## Nb9TeSe5 (No. 42)
r2SCAN+D3(BJ) results
mixing energy relative to Nb3Te2 and Nb3Se2 in the I4/mmm structure: 3.646 meV/atom